Calculated properties

* Si₀.₅Ge₀.₅(100) (2×1) reconstruction with one Cl on each atom of the dimers, etch step (*Si)GeCl3 + H(g) → *Si• + GeHCl3(g) (H• breaking the last Ge-Si back bond, from the Ge side; once the site has reacted with 2 Cl2), at a site where one Ge atom starts bonded to Cl at 2.17, Cl at 2.17, Cl at 2.17, Si at 2.52 Å, 1.22 nm² cell: HSE06-D3(BJ)//r2SCAN+rVV10 (remark: not checked against measurements; includes the strain of a crowded layer; one random arrangement of the alloy; other bonds change too) reaction energy ΔE = E(separated products) − E(separated reactants) -2.86 eV